Simulation summary

[DFT-PBE] orthorhombic Sr2ScTaO6 [Amm2]: calculated energy gap = 1.64 eV
[DFT-PBE] monoclinic MgGa2S2Se2 [C2], (001) biaxial strain, ε∥ = +2.25%, ε⊥ = 0 (remark: doubtful): harmonic mean of the directional hole effective masses = 0.615 m_e